First-principles data

Calculations on WPO5 (space group Pnma) (-1% uniaxial strain along [010]) with PET-OMAD-S (machine-learned potential) yield an elastic strain energy of 0.711 meV per atom and a σ_uniaxial (tensile > 0) of -1.609 GPa. With DFT (PBEsol), we obtain for Mg3Al2N4 (space group C2/c) (+2.4% uniaxial strain along [100], other dimensions held) an elastic strain energy of 2.985 meV per atom and a σ_uniaxial (tensile > 0) of 3.681 GPa. With DFT-LDA, we obtain for 1T-SnSe2 (+3.6% shear strain between [1-100] and [0001]) an elastic strain energy of 1.110 meV per atom and a shear stress component of 0.398 GPa. Calculations on V2HfTa2C5 (space group Immm) (+0.8% biaxial strain in the (010) plane) with PET-OMat-S (machine-learned potential) yield an elastic strain energy of 2.650 meV per atom and an average in-plane stress (tensile positive) of 4.846 GPa. With MACE-MPA-0 (machine-learned potential), we obtain for FePt4Co3 (space group P-4m2) (+1.5% biaxial strain in the (001) plane) an elastic strain energy of 5.256 meV per atom and an average in-plane stress (tensile positive) of 3.936 GPa. Calculations on LaGa2 (space group P6/mmm) (+0.75% biaxial strain in the (0001) plane) with PET-OMat-S (machine-learned potential) yield an elastic strain energy of 1.160 meV per atom and an average in-plane stress (tensile positive) of 1.026 GPa. With MACE-MPA-0+D3(BJ) (machine-learned potential), we obtain for alpha-ZrNBr (-0.8% biaxial strain in the (001) plane) an elastic strain energy of 1.433 meV per atom and an average in-plane stress (tensile positive) of -1.372 GPa. Calculations on CuAu-ordered GaAlAs2 (space group P-4m2) (+2% biaxial strain in the (001) plane) with GFN1-xTB (tight binding) yield an elastic strain energy of 4.349 meV per atom and an average in-plane stress (tensile positive) of 1.479 GPa. With PET-OMAD-S+D3(BJ) (machine-learned potential), we obtain for TiO2 (space group Fd-3m) (+3% biaxial strain in the (001) plane, other dimensions held) an elastic strain energy of 24.74 meV per atom and an average in-plane stress (tensile positive) of 5.215 GPa. Calculations on ferroelectric LiTaO3 (space group R3c) (-0.5% biaxial strain in the (0001) plane) with DFT (PBE) yield an elastic strain energy of 0.503 meV per atom and an average in-plane stress (tensile positive) of -1.157 GPa. Calculations on R-phase BiFeO3 (+3% biaxial strain in the (0001) plane) with CHGNet 0.3.0 (machine-learned potential) yield an elastic strain energy of 12.60 meV per atom and an average in-plane stress (tensile positive) of 5.293 GPa. With PBE+D3(BJ), we obtain for HfSSe (space group P2/m) (+0.75% biaxial strain in the (100) plane) an elastic strain energy of 0.910 meV per atom and an average in-plane stress (tensile positive) of 1.128 GPa.